{"formula": "Ge2Sc7Te2", "sg": "Imm2", "xc": "r2SCAN+rVV10", "elongation of the equilibrium shape": 1.24, "flatness of the equilibrium shape": 1.082, "share of the equilibrium shape on its main form of face [%]": 23, "mean surface energy of the equilibrium shape [J/m²]": 1.14, "formation energy of a 5 nm particle [eV per atom]": -0.733, "sphericity of the equilibrium shape": 0.95}
{"formula": "BaHf(BO3)2", "sg": "R-3c", "xc": "r2SCAN", "remark": "with most of the surface rearranged", "elongation of the equilibrium shape": 1, "flatness of the equilibrium shape": 1.18, "share of the equilibrium shape on its main form of face [%]": 56, "mean surface energy of the equilibrium shape [J/m²]": 0.79, "formation energy of a 5 nm particle [eV per atom]": -3.123, "sphericity of the equilibrium shape": 0.91}
{"formula": "NiSY2", "sg": "Cmcm", "xc": "r2SCAN", "elongation of the equilibrium shape": 1.03, "flatness of the equilibrium shape": 1.42, "share of the equilibrium shape on its main form of face [%]": 53, "mean surface energy of the equilibrium shape [J/m²]": 0.898, "formation energy of a 5 nm particle [eV per atom]": -1.157, "sphericity of the equilibrium shape": 0.84}
{"formula": "HfPTi2", "sg": "Cmcm", "xc": "r2SCAN", "elongation of the equilibrium shape": 1.07, "flatness of the equilibrium shape": 1.02, "share of the equilibrium shape on its main form of face [%]": 18.8, "mean surface energy of the equilibrium shape [J/m²]": 2.23, "formation energy of a 5 nm particle [eV per atom]": -0.656, "sphericity of the equilibrium shape": 0.97}
{"formula": "AsCuNa2", "sg": "Cmcm", "xc": "r2SCAN+rVV10", "elongation of the equilibrium shape": 1.48, "flatness of the equilibrium shape": 1.23, "share of the equilibrium shape on its main form of face [%]": 36, "mean surface energy of the equilibrium shape [J/m²]": 0.67, "formation energy of a 5 nm particle [eV per atom]": -0.344, "sphericity of the equilibrium shape": 0.89}
{"formula": "In4PbSr3", "sg": "Cmcm", "xc": "r2SCAN+rVV10", "elongation of the equilibrium shape": 1.16, "flatness of the equilibrium shape": 1.05, "share of the equilibrium shape on its main form of face [%]": 26, "mean surface energy of the equilibrium shape [J/m²]": 0.72, "formation energy of a 5 nm particle [eV per atom]": -0.457, "sphericity of the equilibrium shape": 0.94}
{"formula": "Li2N5Ta3", "sg": "C2/m", "xc": "r2SCAN", "elongation of the equilibrium shape": 1.06, "flatness of the equilibrium shape": 1.01, "share of the equilibrium shape on its main form of face [%]": 22, "mean surface energy of the equilibrium shape [J/m²]": 1.31, "formation energy of a 5 nm particle [eV per atom]": -1.186, "sphericity of the equilibrium shape": 0.87}
{"formula": "CGe3Nb5", "sg": "P63/mcm", "xc": "r2SCAN", "elongation of the equilibrium shape": 1, "flatness of the equilibrium shape": 1.06, "share of the equilibrium shape on its main form of face [%]": 46.5, "mean surface energy of the equilibrium shape [J/m²]": 2.08, "formation energy of a 5 nm particle [eV per atom]": -0.358, "sphericity of the equilibrium shape": 0.96}
{"formula": "Ca3NaO6Ru", "sg": "R-3c", "xc": "r2SCAN", "elongation of the equilibrium shape": 1.158, "flatness of the equilibrium shape": 1, "share of the equilibrium shape on its main form of face [%]": 49, "mean surface energy of the equilibrium shape [J/m²]": 1.13, "formation energy of a 5 nm particle [eV per atom]": -2.350, "sphericity of the equilibrium shape": 0.93}
{"formula": "Ni3Si", "sg": "Pm-3m", "xc": "r2SCAN", "elongation of the equilibrium shape": 1, "flatness of the equilibrium shape": 1, "share of the equilibrium shape on its main form of face [%]": 52, "mean surface energy of the equilibrium shape [J/m²]": 2.33, "formation energy of a 5 nm particle [eV per atom]": -0.246, "sphericity of the equilibrium shape": 0.95}
{"formula": "CsHg2", "sg": "Imma", "xc": "r2SCAN+rVV10", "elongation of the equilibrium shape": 1.33, "flatness of the equilibrium shape": 1.074, "share of the equilibrium shape on its main form of face [%]": 50, "mean surface energy of the equilibrium shape [J/m²]": 0.28, "formation energy of a 5 nm particle [eV per atom]": -0.201, "sphericity of the equilibrium shape": 0.91}
{"formula": "Na4O5W", "sg": "P-1", "xc": "r2SCAN+rVV10", "elongation of the equilibrium shape": 1.4, "flatness of the equilibrium shape": 1.167, "share of the equilibrium shape on its main form of face [%]": 20, "mean surface energy of the equilibrium shape [J/m²]": 0.89, "formation energy of a 5 nm particle [eV per atom]": -2.121, "sphericity of the equilibrium shape": 0.90}
{"formula": "Ir3Zn", "sg": "Imm2", "xc": "r2SCAN", "elongation of the equilibrium shape": 1.02, "flatness of the equilibrium shape": 1.05, "share of the equilibrium shape on its main form of face [%]": 25, "mean surface energy of the equilibrium shape [J/m²]": 2.32, "formation energy of a 5 nm particle [eV per atom]": 0.139, "sphericity of the equilibrium shape": 0.94}
{"formula": "Ge2O6Si", "sg": "C2/c", "xc": "r2SCAN", "remark": "with most of the surface rearranged", "elongation of the equilibrium shape": 1.18, "flatness of the equilibrium shape": 1.049, "share of the equilibrium shape on its main form of face [%]": 64, "mean surface energy of the equilibrium shape [J/m²]": 0.82, "formation energy of a 5 nm particle [eV per atom]": -2.036, "sphericity of the equilibrium shape": 0.84}
{"formula": "AlIr2Nb", "sg": "P4/mmm", "xc": "r2SCAN", "elongation of the equilibrium shape": 1, "flatness of the equilibrium shape": 1.07, "mean surface energy of the equilibrium shape [J/m²]": 2.656, "formation energy of a 5 nm particle [eV per atom]": -0.569, "sphericity of the equilibrium shape": 0.96}
{"formula": "F4La2Se", "sg": "R-3m", "xc": "r2SCAN", "elongation of the equilibrium shape": 1.13, "flatness of the equilibrium shape": 1, "share of the equilibrium shape on its main form of face [%]": 48, "mean surface energy of the equilibrium shape [J/m²]": 0.67, "formation energy of a 5 nm particle [eV per atom]": -3.934, "sphericity of the equilibrium shape": 0.92}